Compound; Space group; Theory; G_Hill [GPa]; Hill-averaged Young's modulus [GPa]; Poisson's ratio (Voigt–Reuss–Hill average); vL (polycrystal) [km s⁻¹]; Polycrystalline transverse sound velocity [km s⁻¹]; Debye temperature from elastic constants [K]
Pd₅Al; No. 59; MACE-MPA-0 (machine-learned potential); 40.86; 112.7; 0.379; 4.518; 1.997; 271.5